- Sr2AgAuO4 in C2/m: TM electron effective mass m* 0.32 m_e
- Pb2Cd2S3Te in Pm: HISS electron effective mass m* 0.33 m_e
- CsCaAs in P4/nmm: DFT-PBEsol electron effective mass m* 0.22 m_e
- Ca4ZnCdAs4 in Cm: r²SCAN+D3(BJ) (remark: doubtful) electron effective mass m* 0.17 m_e
- KIBr in C2/m: BLYP (remark: doubtful) electron effective mass m* 0.95 m_e
- PtSeSO8 in Cm: r²SCAN+D3(BJ) (remark: doubtful: it relaxed to a cell whose proportions differ from the given one's by over 8%) electron effective mass m* 2.11 m_e
- SnHgS2 in R3m: DFT-PBEsol (remark: doubtful) electron effective mass m* 0.16 m_e
- CdSnO3 in Cmcm: DFT (r2SCAN) electron effective mass m* 0.18 m_e
- Cu2TlAlS3Se in P1: DFT (r2SCAN) (remark: doubtful: the gap is so narrow that the bands may be inverted) electron effective mass m* 0.09 m_e
- VCoSi in F-43m: DFT (LDA) electron effective mass m* 0.31 m_e
- CuMg2GaS4 in I-4: DFT (r2SCAN) electron effective mass m* 0.26 m_e
- Ti2Pd2GeSi in R3m: TM electron effective mass m* 1.06 m_e